Calculated properties

Sc₂GeSiO₇ (Cm)
functional: WC
formation energy: -2.89 eV/atom

AuInSn2 (P-6m2)
functional: PBEsol
formation energy: -0.07 eV/atom

TiMgS₃ (P1)
functional: r²SCAN
formation energy: -1.46 eV/atom

WHfCN (R3m)
functional: r2SCAN+rVV10
remark: doubtful: it includes the strain energy of another functional's geometry
formation energy: -0.86 eV/atom

PtFe₂Ru (P4/mmm)
functional: PBE
remark: not the ground state
formation energy: 0.07 eV/atom

AgPd₂Ti (Fm3̄m)
functional: PBE
remark: doubtful: it includes the strain energy of another functional's geometry
formation energy: -0.33 eV/atom

Ge₄SeTe₃ (C2/m)
functional: PBEsol
formation energy: -0.13 eV/atom

Hf3NbSe8 (C2/m)
functional: vdW-DF-cx
formation energy: -1.09 eV/atom

AlB₄N₅ (R3m)
functional: PBEsol
formation energy: -1.16 eV/atom

Pb₂O₃ (Cmcm)
functional: LDA
formation energy: -1.22 eV/atom
experiment: Pb2O3 (P21/c): formation enthalpy = -491.7 kJ/mol (298 K)

Al₃GaPSbAs₂ (Amm2)
functional: PBE
formation energy: -0.37 eV/atom

Gd₂Lu₃Si₃ (P6₃/mcm)
functional: PBE+U
formation energy: -0.64 eV/atom